First-principles data

r2SCAN meta-GGA gives LaNiAl (P-62m) a magnetic moment per atom of 0.00 μ_B/atom.